Calculated properties

Sr2TeH2 in I4/mmm, I substituting for Te, 1 in 9; DFT (r2SCAN); ΔE_sub: 0.96 eV
(100)-oriented MgBiS2Br surface in C2/m, 18.9 Å film; HISS; EA: 3.74 eV
HfTaNbWC4 in Cm; vdW-DF2; E_f: -0.51 eV/atom
Th2S2SeH2 in R-3m, two-dimensional structure, 2 layers; HSEsol; calculated band-gap energy: 3.51 eV
Zr7C3N4 in C2/m; OFR2; electronic DOS in a window of about ±0.4 eV centered on the Fermi energy: 0.265 states/eV per atom
HfTa2Nb2C5 in C2/m, (010) surface, 9.0 Å film; DFT (r2SCAN); electron work function: 3.45 eV
Rb2KAs (rubidium potassium arsenide) in P63/mmc; DFT (r2SCAN); lattice parameter a: 5.884 Å; cell length c: 10.85 Å
CdZn2Se3 in Cc, I substituting for Se (site 3 of 3), 1 in 18; hybrid DFT (HSE06) (remark: doubtful); ΔE_sub: 1.98 eV
CaY2ZrP4 in P2/m, Ti substituting for Y (site 2 of 2), 1 in 8; DFT (r2SCAN); ΔE_sub: 1.08 eV
(110)-oriented intermetallic FeCoPdNi surface in P4mm, 5.4 Å film; vdW-DF-C09; net magnetic moment μ: 1.46 μ_B/atom
(100)-oriented intermetallic PtNi2Cu5 surface in I4/mmm, 3.6 Å film; DFT (PBEsol); electronic DOS in a window of about ±0.2 eV centered on the Fermi energy: 1.242 states/eV per atom; electron spin polarization in an energy window around E_F: -56.79 %; maximum atom-resolved spin moment: 0.503 μ_B
intermetallic La3Au3Al5Ga in Cm; PET-OMat-S (machine-learned potential); bulk modulus B_0: 69 GPa
LaPd2Al4Si (lanthanum palladium aluminum silicide) in P4/nmm, Li substituting for Pd (LiPd) (5-fold site), 1 in 8; DFT (r2SCAN); lattice parameter a: 5.990 Å; cell length c: 8.274 Å; avg. dopant–NN distance (5 neighbors): 2.613 Å; change in cell volume per atom: 0.280 %
H2Cd2O3 in P-3m1; DFT (r2SCAN); calculated band-gap energy: 1.23 eV
MgPbP2 (magnesium lead phosphide) in I-42d; r2SCAN+D3(BJ); E_f: -0.20 eV/atom
Sc4ZrAg5 in P4/mmm; SCAN+rVV10; electronic DOS in a window of about ±0.2 eV centered on the Fermi energy: 0.836 states/eV per atom
Ni3AuSn2Sb (nickel gold tin antimonide) in P1; BLYP; electronic DOS in a window of about ±0.4 eV centered on the Fermi energy: 0.485 states/eV per atom
(100)-oriented intermetallic Pt7Sn3 surface in C2/m, 7.6 Å film; DFT (r2SCAN); calculated band-gap energy: 0.00 eV
Rb3BiF6 (rubidium bismuth fluoride) in R3, neutral Rb vacancy (VRb) (site 2 of 3), 30-atom cell, from the pure elements; r2SCAN+rVV10; formation energy E_f: 5.10 eV
intermetallic Mg12PtIn3 in P4/mmm; DFT (r2SCAN); lattice parameter a: 4.382 Å; cell length c: 17.45 Å
Pt3S2Se4, Cl substituting for Se (ClSe) (site 1 of 2) in a sheet, 1 in 12; DFT (PBEsol) (remark: doubtful); electron work function: 4.89 eV
In6AlSb7 (indium aluminum antimonide) in Cm; hybrid DFT (HSE06); calculated largest eigenvalue gap in the neighborhood of the Fermi level: 0.477 eV; calculated highest occupied to lowest unoccupied eigenvalue gap: 0.477 eV
orthorhombic dicobalt silicide; DFT (PBEsol); net magnetic moment μ: 0.14 μ_B/atom
intermetallic NbWMo in I4mm; hybrid DFT (HSE06) (remark: doubtful: it includes the strain energy of another functional's geometry); E_f: -0.11 eV/atom